Computed values

Task: estimate the PBEsol result for Ru3Ni2Co2 (R-3m) (on the lattice of Ru3Rh2Co2).
Answer: magnetization M 0.66 μB/atom

Q: What does PBEsol give for MnRb2H4 (I4/mmm) (remark: not the ground state)?
A: The DOS within ~0.2 eV of EF is 0.466 states/eV per atom, the near-EF spin polarization is -44.93 %, the C11 is 34.65 GPa, the C12 is 11.47 GPa, the C13 is 8.07 GPa and the C33 is 0.72 GPa.

Task: estimate the PBEsol result for NiVSrAs2 (I-4m2).
Answer: DOS within ~0.2 eV of EF 0.493 states/eV per atom, near-EF spin polarization 62.93 % and largest single-site spin moment (m_max) 1.089 Bohr magnetons

Q: What does PBEsol give for PdCr2Te6 (P-31m) (under 2 GPa pressure)?
A: The magnetization M is 0.55 μB/atom.

Q: What does SevenNet-0 (machine-learned potential) give for Ti3Ni3GeSi2 (Imm2)?
A: The ΔHf is -0.70 eV per atom.

Q: What does MACE-MPA-0 (machine-learned potential) give for Fe8V3Mg (R3m)?
A: The V/N is 12.5 Å3/atom.

Q: What does r2SCAN+D3(BJ) give for SO3 (P-42_1c) (under 1 GPa pressure)?
A: The theoretical smallest direct gap is 6.253 eV.

Task: estimate the PBEsol result for Fe9Al2Si (P-3m1).
Answer: density 7.068 g/cm^3, avg. NN distance rNN 2.511 angstrom, unit cell dimension a 5.060 angstrom, c-axis lattice parameter 6.194 angstrom and average nearest-neighbor distance at the 12-coordinate Si site 2.517 angstrom